DFT results

## O vacancy near the Si(001)/SiO$_2$ boundary (model no. 3), 0.9 Å into the Si from interface 1, total charge 0, reaction: among the atoms of Si-Si + NH3, a step that breaks N-H and forms Si-H
r2SCAN+rVV10 + transition-state theory with a kT/h prefactor results
remark: one path at one site in one model; a more direct path may be much lower; not checked against measurements
log10(k$_{forward}$ [s⁻¹]), ZPE included, at 125 °C: 9.6
log10(k$_{forward}$ [s⁻¹]), ZPE included, at 400 °C: 11.2
common logarithm of the zero-point-corrected back-reaction rate in s⁻¹ at 125 °C: 3.4
common logarithm of the zero-point-corrected back-reaction rate in s⁻¹ at 400 °C: 7.5